Computed values

gaseous Ir(NMe2)3, name: tris(dimethylamido)iridium
functional: binary-encounter-Bethe (BEB) theory on Hartree-Fock orbitals with an ωB97M-V threshold
remark: not checked against measurements; Hartree-Fock's electronic state may differ from DFT's
50 eV total electron ionisation (EI) cross-section: 28.3 Å²
70 eV total electron ionisation (EI) cross-section: 30.0 Å²
100 eV total electron ionisation (EI) cross-section: 29.3 Å²
200 eV total electron ionisation (EI) cross-section: 23.4 Å²
500 eV total electron ionisation (EI) cross-section: 13.8 Å²
1000 eV total electron ionisation (EI) cross-section: 8.41 Å²

gaseous Hf(EtCp), name: (ethylcyclopentadienyl)hafnium
functional: binary-encounter-Bethe (BEB) theory on Hartree-Fock orbitals with an ωB97M-V threshold
remark: not checked against measurements; its ionization threshold is unsure; Hartree-Fock's electronic state may differ from DFT's
50 eV total electron ionisation (EI) cross-section: 21.2 Å²
70 eV total electron ionisation (EI) cross-section: 21.7 Å²
100 eV total electron ionisation (EI) cross-section: 20.6 Å²
200 eV total electron ionisation (EI) cross-section: 15.9 Å²
500 eV total electron ionisation (EI) cross-section: 9.20 Å²
1000 eV total electron ionisation (EI) cross-section: 5.55 Å²

gaseous Ru(cod)(CO), name: carbonyl(1,5-cyclooctadiene)ruthenium
functional: binary-encounter-Bethe (BEB) theory on Hartree-Fock orbitals with an ωB97M-V threshold
remark: not checked against measurements; Hartree-Fock's electronic state may differ from DFT's
50 eV total electron ionisation (EI) cross-section: 26.8 Å²
70 eV total electron ionisation (EI) cross-section: 28.5 Å²
100 eV total electron ionisation (EI) cross-section: 27.9 Å²
200 eV total electron ionisation (EI) cross-section: 22.4 Å²
500 eV total electron ionisation (EI) cross-section: 13.3 Å²
1000 eV total electron ionisation (EI) cross-section: 8.07 Å²

gaseous Al(O2CH)2, name: bis(formato)aluminium
functional: binary-encounter-Bethe (BEB) theory on Hartree-Fock orbitals with an ωB97M-V threshold
remark: not checked against measurements
50 eV total electron ionisation (EI) cross-section: 9.54 Å²
70 eV total electron ionisation (EI) cross-section: 10.6 Å²
100 eV total electron ionisation (EI) cross-section: 10.8 Å²
200 eV total electron ionisation (EI) cross-section: 9.22 Å²
500 eV total electron ionisation (EI) cross-section: 5.73 Å²
1000 eV total electron ionisation (EI) cross-section: 3.56 Å²

gaseous ZrBr2, name: zirconium dibromide
functional: binary-encounter-Bethe (BEB) theory on Hartree-Fock orbitals with an ωB97M-V threshold
remark: not checked against measurements; its ionization threshold is unsure; Hartree-Fock's electronic state may differ from DFT's
50 eV total electron ionisation (EI) cross-section: 12.8 Å²
70 eV total electron ionisation (EI) cross-section: 12.8 Å²
100 eV total electron ionisation (EI) cross-section: 12.0 Å²
200 eV total electron ionisation (EI) cross-section: 8.97 Å²
500 eV total electron ionisation (EI) cross-section: 5.05 Å²
1000 eV total electron ionisation (EI) cross-section: 3.01 Å²

gaseous ZrCl(NMe2)2, name: chlorobis(dimethylamido)zirconium
functional: binary-encounter-Bethe (BEB) theory on Hartree-Fock orbitals with an ωB97M-V threshold
remark: not checked against measurements; Hartree-Fock's electronic state may differ from DFT's
50 eV total electron ionisation (EI) cross-section: 21.8 Å²
70 eV total electron ionisation (EI) cross-section: 23.1 Å²
100 eV total electron ionisation (EI) cross-section: 22.4 Å²
200 eV total electron ionisation (EI) cross-section: 17.7 Å²
500 eV total electron ionisation (EI) cross-section: 10.4 Å²
1000 eV total electron ionisation (EI) cross-section: 6.28 Å²

gaseous GaMe2(AsH3), name: (arsine)dimethylgallium
functional: binary-encounter-Bethe (BEB) theory on Hartree-Fock orbitals with an ωB97M-V threshold
remark: not checked against measurements
50 eV total electron ionisation (EI) cross-section: 14.4 Å²
70 eV total electron ionisation (EI) cross-section: 14.7 Å²
100 eV total electron ionisation (EI) cross-section: 14.0 Å²
200 eV total electron ionisation (EI) cross-section: 10.8 Å²
500 eV total electron ionisation (EI) cross-section: 6.33 Å²
1000 eV total electron ionisation (EI) cross-section: 3.88 Å²

gaseous YCl, name: yttrium monochloride
functional: binary-encounter-Bethe (BEB) theory on Hartree-Fock orbitals with an ωB97M-V threshold
remark: not checked against measurements; Hartree-Fock's electronic state may differ from DFT's
50 eV total electron ionisation (EI) cross-section: 9.21 Å²
70 eV total electron ionisation (EI) cross-section: 8.95 Å²
100 eV total electron ionisation (EI) cross-section: 8.18 Å²
200 eV total electron ionisation (EI) cross-section: 6.01 Å²
500 eV total electron ionisation (EI) cross-section: 3.36 Å²
1000 eV total electron ionisation (EI) cross-section: 2.00 Å²